First-principles data

Q: What does r2SCAN give for CsF3 (space group R-3m) (remark: doubtful)?
A: The hole eff. mass (directional harmonic avg.) is 5.972 m₀.